First-principles data

Task: estimate the DFT-r2SCAN result for Ti incorporated on the Lu sublattice in lutetium aluminum garnet (Lu3Al5O12) in No. 230 (on 1 of 12 sublattice sites).
Answer: substitution energy E_sub 2.8 eV